DFT results

At the r²SCAN level, TaCr3Na3Se8 (R-3m) shows a Cr 3d orbital occupancy per atom of 4.7, a mean energy of the filled chromium 3d states measured from the Fermi level of -2.93 eV, a Ta 5d orbital occupancy per atom of 3.6, a Se 4p orbital occupancy per atom of 4.8 and a mean energy of the filled selenium 4p states measured from the Fermi level of -3.59 eV.

At the r²SCAN level, IrTa3 (Pm-3n) shows a Ta 5d orbital occupancy per atom of 4.0, a mean energy of the filled tantalum 5d states measured from the Fermi level of -2.65 eV, an Ir 5d orbital occupancy per atom of 7.8 and a mean energy of the filled iridium 5d states measured from the Fermi level of -3.76 eV.

At the r²SCAN+U level, Cs2Ni(SO4)2·6H2O (P21/c) shows a Cs 5p orbital occupancy per atom of 6.0, an occupied Cs 5p band center relative to the valence band maximum of -5.82 eV, a Ni 3d orbital occupancy per atom of 8.2, an occupied Ni 3d band center relative to the valence band maximum of -1.81 eV, a H 1s orbital occupancy per atom of 0.4 and an occupied H 1s band center relative to the valence band maximum of -7.08 eV.

According to r²SCAN+U, RuTiCoO6 (P-31c) has a Co 3d orbital occupancy per atom of 7.1, a mean energy of the filled cobalt 3d states measured from the Fermi level of -3.06 eV, a Ti 3d orbital occupancy per atom of 1.9, a mean energy of the filled titanium 3d states measured from the Fermi level of -3.95 eV, a Ru 4d orbital occupancy per atom of 5.5 and a mean energy of the filled ruthenium 4d states measured from the Fermi level of -4.69 eV.

According to r²SCAN+rVV10, KBiZnSe3 (P21/m) has a K 3p orbital occupancy per atom of 6.0, an occupied K 3p band center relative to the valence band maximum of -13.39 eV, a Bi 6s orbital occupancy per atom of 2.0, an occupied Bi 6s band center relative to the valence band maximum of -9.85 eV, a Bi 6p orbital occupancy per atom of 2.3 and a Zn 3d orbital occupancy per atom of 10.

At the r²SCAN+rVV10 level, C22H18Cl2N2Pd (P-1) shows a N 2p orbital occupancy per atom of 3.5, an occupied N 2p band center relative to the valence band maximum of -5.54 eV, a H 1s orbital occupancy per atom of 0.7, an occupied H 1s band center relative to the valence band maximum of -6.01 eV, a Pd 4d orbital occupancy per atom of 8.7 and an occupied Pd 4d band center relative to the valence band maximum of -1.59 eV.

At the r²SCAN level, Sc5Ge2Se2 (Cmce) shows a Sc 3d orbital occupancy per atom of 2.0, a mean energy of the filled scandium 3d states measured from the Fermi level of -2.26 eV, a Ge 4s orbital occupancy per atom of 1.4, a mean energy of the filled germanium 4s states measured from the Fermi level of -9.11 eV, a Ge 4p orbital occupancy per atom of 3.3 and a mean energy of the filled germanium 4p states measured from the Fermi level of -2.85 eV.

According to r²SCAN+rVV10, ScBa2Cl7 (P21) has a Ba 5p orbital occupancy per atom of 6.0, an occupied Ba 5p band center relative to the valence band maximum of -10.90 eV, a Sc 3d orbital occupancy per atom of 1.5, a Cl 3p orbital occupancy per atom of 5.6 and an occupied Cl 3p band center relative to the valence band maximum of -1.59 eV.

At the r²SCAN+rVV10 level, C6H4CdN6O8Pb2 (C2/c) shows a C 2p orbital occupancy per atom of 1.8, an occupied C 2p band center relative to the valence band maximum of -6.87 eV, an O 2p orbital occupancy per atom of 4.8, an occupied O 2p band center relative to the valence band maximum of -3.18 eV, a N 2p orbital occupancy per atom of 3.9 and an occupied N 2p band center relative to the valence band maximum of -4.84 eV.

According to r²SCAN, AuIr3Y4 (P4/mmm) has an Y 4d orbital occupancy per atom of 2.1, a mean energy of the filled yttrium 4d states measured from the Fermi level of -2.90 eV, an Ir 5d orbital occupancy per atom of 8.1, a mean energy of the filled iridium 5d states measured from the Fermi level of -2.55 eV, an Au 5d orbital occupancy per atom of 9.6 and a mean energy of the filled gold 5d states measured from the Fermi level of -5.38 eV.

At the r²SCAN+rVV10 level, C13H10N2O3 (P-1) shows a C 2p orbital occupancy per atom of 2.7, an occupied C 2p band center relative to the valence band maximum of -5.37 eV, a H 1s orbital occupancy per atom of 0.7, an occupied H 1s band center relative to the valence band maximum of -6.63 eV, an O 2p orbital occupancy per atom of 4.3 and an occupied O 2p band center relative to the valence band maximum of -4.78 eV.

At the r²SCAN level, Ni6GeTe2 (I4mm) shows a Ni 3d orbital occupancy per atom of 8.9, a mean energy of the filled nickel 3d states measured from the Fermi level of -2.02 eV, a Ge 4s orbital occupancy per atom of 1.5, a mean energy of the filled germanium 4s states measured from the Fermi level of -10.15 eV, a Ge 4p orbital occupancy per atom of 3.2 and a mean energy of the filled germanium 4p states measured from the Fermi level of -4.89 eV.